We ran HSE06 on Er on C's site in 3C-SiC (F-43m) and found that its nearest-neighbor Er-Si distance (charge state +4) is 2.46 Å, its erbium displacement from the lattice site in the +4 charge state is 1.01 Å, its nearest-neighbor Er-Si distance (charge state +3) is 2.46 Å, its erbium displacement from the lattice site in the +3 charge state is 1.02 Å, its nearest-neighbor Er-Si distance (charge state +2) is 2.45 Å and its erbium displacement from the lattice site in the +2 charge state is 0.97 Å.